## monoclinic C11H20AuClN2 (C2/c, No. 15)
r2SCAN+rVV10 results
C 2p electron count per atom (filled states): 2.9
occupied C 2p band center relative to the valence band maximum: -4.45 eV
Cl 3p electron count per atom (filled states): 5.6
occupied Cl 3p band center relative to the valence band maximum: -1.63 eV